Computed values

AuCNS in R3m by rev-vdW-DF2 (remark: without LO-TO splitting) => highest phonon wavenumber at q = 0 (without LO–TO splitting) 2115 cm-1
Ca3NbSn2O9 in P-3m1 by HISS (remark: doubtful: the run may have ended in a false, metastable or unconverged electronic or spin state; without LO-TO splitting) => highest phonon wavenumber at q = 0 (without LO–TO splitting) 905 cm-1
Zn2Sc3Sr in P4/mmm by PET-OMAD-S (machine-learned potential) (remark: without LO-TO splitting) => highest phonon wavenumber at q = 0 (without LO–TO splitting) 202 cm-1
Na4KH5 in R-3m by r2SCAN (remark: without LO-TO splitting) => highest phonon wavenumber at q = 0 (without LO–TO splitting) 922 cm-1
Mg2SeTe in I-42d, +1.5% biaxial strain in the (100) plane by PBEsol (remark: without LO-TO splitting) => highest phonon wavenumber at q = 0 (without LO–TO splitting) 300 cm-1
SrSnH6 in Fm-3m by PBEsol (remark: without LO-TO splitting) => highest phonon wavenumber at q = 0 (without LO–TO splitting) 1784 cm-1
wolframite-type TaGaO4 by r2SCAN (remark: without LO-TO splitting) => highest phonon wavenumber at q = 0 (without LO–TO splitting) 841 cm-1
Hg3Al3Sb3SO2 in Cm by PBEsol (remark: without LO-TO splitting) => highest phonon wavenumber at q = 0 (without LO–TO splitting) 780 cm-1
AgNi3N in Pm-3m, +3% biaxial strain in the (001) plane by r2SCAN (remark: without LO-TO splitting) => highest phonon wavenumber at q = 0 (without LO–TO splitting) 643 cm-1
Al5Ga2As2Sb5 in R3m by PET-OMat-S (machine-learned potential) (remark: without LO-TO splitting) => highest phonon wavenumber at q = 0 (without LO–TO splitting) 348 cm-1
Au3RhHf2 in P4mm, +0.5% uniaxial strain along [110] by SevenNet-0 (machine-learned potential) (remark: without LO-TO splitting) => highest phonon wavenumber at q = 0 (without LO–TO splitting) 161 cm-1
La2SSe2 in Immm by r2SCAN (remark: without LO-TO splitting) => highest phonon wavenumber at q = 0 (without LO–TO splitting) 225 cm-1